| compound | symmetry | method | formation energy from the elements [eV atom⁻¹] |
|---|---|---|---|
| OsTl3K2O6 | C2/m, No. 12 | r2SCAN meta-GGA | -1.2 |
| Cs2H4TeO6 | C2/c, No. 15 | r2SCAN+rVV10 | -1.4 |